DFT results

## cubic yttrium oxide (Ia-3), substitutional N on the O site next to substitutional N on the O site, charge +2, spin 1, about C2 symmetry, nucleus: Y with 5 O at 2.17 to 2.28 Å and 1 N at 2.56 Å, 2.56 Å from the atom with the most spin, mean of 4 alike
PBEsol on HSE06 geometries results
remark: the isotropic part lacks core polarization
⁸⁹Y isotropic hyperfine coupling constant: -10.3 MHz
⁸⁹Y dipolar hyperfine coupling constant T (A∥ = A_iso + 2T): -1.38 MHz

## wurtzite AlN (P63mc), Si on Al's site next to Y on Al's site, charge 0, spin 1/2, about C1 symmetry, nucleus: Y with 5 N at 2.15 to 2.92 Å, part of the defect, 2.96 Å from the atom with the most spin
PBEsol on HSE06 geometries results
remark: the isotropic part lacks core polarization
⁸⁹Y isotropic hyperfine coupling constant: -26.1 MHz
⁸⁹Y dipolar hyperfine coupling constant T (A∥ = A_iso + 2T): -8.40 MHz